When Bi substituted at the Ta position in non-crystalline Ta$_{4}$N (averaged over the different sites) is calculated with RPBE on r²SCAN geometries (remark: not checked against measurements; a learned potential made the glass; other atoms move most in some hops; some hops differ from the host atom's; only 2 sites gave a value; sites were chosen for an easy hop of the host's atom), the activation energy of the vacancy hop relative to Ta's own (barrier difference less binding) is -0.56 eV. We ran PBEsol on r²SCAN geometries on Au substituted at the Ta position in non-crystalline TaB$_{2}$ (averaged over the different sites) (remark: not checked against measurements; a learned potential made the glass; some hops end in hardly any well; some hops differ from the host atom's; only 2 sites gave a value; sites were chosen for an easy hop of the host's atom) and found that its activation energy of the vacancy hop relative to Ta's own (barrier difference less binding) is -2.40 eV. We ran r2SCAN meta-GGA on Ge on Ta's site in amorphous TaB2 (mean over sites) (remark: not checked against measurements; a learned potential made the glass; some hops end in hardly any well; only 2 sites gave a value; sites were chosen for an easy hop of the host's atom) and found that its activation energy of the vacancy hop relative to Ta's own (barrier difference less binding) is -2.05 eV. We ran r2SCAN meta-GGA on Zn on Ta's site in amorphous Ru50Ta50 (mean over sites) (remark: this method missed its lab check; a learned potential made the glass; only 2 sites gave a value; sites were chosen for an easy hop of the host's atom) and found that its activation energy of the vacancy hop relative to Ta's own (barrier difference less binding) is -0.62 eV.